{"compound": "GeIrY", "space_group": "P-62m", "method": "r2SCAN", "mean interband ε2 from 800 to 2500 nm": 19}